First-principles data

Formula, Symmetry, Method, Remark, Energy of mixing from NbW3Se8 and NbW3S8 in the Pm structure [meV/atom]
NbW3Se3S5, Pm, PET-OMAD-S (machine-learned potential), doubtful: it includes the strain energy of another functional's geometry, -4.409